{"formula": "ordered Ta0.5Nb0.5P", "sg": "No. 44", "xc": "DFT-PBE", "formation energy [eV/atom]": -0.99}
{"formula": "CoPdGe", "sg": "No. 129", "xc": "LAK", "remark": "doubtful: it includes the strain energy of another functional's geometry", "formation energy [eV/atom]": -0.09}
{"formula": "Co3Cu3Sn2", "sg": "No. 160", "xc": "PET-OMat-S (machine-learned potential)", "formation energy [eV/atom]": 0.12}
{"formula": "Pb2ZrHfO6", "sg": "No. 160", "xc": "SevenNet-0 (machine-learned potential)", "formation energy [eV/atom]": -2.54}
{"formula": "Sn2Zn3SeTe4", "sg": "No. 8", "xc": "PET-MAD-S 1.6 (machine-learned potential)", "formation energy [eV/atom]": -0.35}
{"formula": "BaMnF4", "sg": "No. 36", "xc": "PBE+U", "formation energy [eV/atom]": -3.59}
{"formula": "BaPdNiAs2", "sg": "I-4m2", "xc": "rSCAN", "remark": "doubtful: it includes the strain energy of another functional's geometry", "formation energy [eV/atom]": -0.71}
{"formula": "CrNi3", "sg": "No. 166", "xc": "PET-OMat-S (machine-learned potential)", "formation energy [eV/atom]": 0.05}
{"formula": "Cu2HgSiSe4", "sg": "I-4", "xc": "PBE+D3(BJ)", "remark": "doubtful: it includes the strain energy of another functional's geometry", "formation energy [eV/atom]": -0.18}
{"formula": "NaAg3Al", "sg": "No. 191", "xc": "DFT-r2SCAN", "formation energy [eV/atom]": -0.03}
{"formula": "SnSrHf2O6", "sg": "No. 25", "xc": "DFT-PBE", "formation energy [eV/atom]": -2.88}
{"formula": "Cd2Pb3Se2Te3", "sg": "No. 8", "xc": "r²SCAN+rVV10", "remark": "doubtful: it includes the strain energy of another functional's geometry", "formation energy [eV/atom]": -0.41}